Computed values

crystal & system & functional & effective mass of electrons [mₑ] \\
\hline
orthorhombic silicon(IV) selenide & -1.5% biaxial strain in the (001) plane & rev-vdW-DF2 & 0.54 \\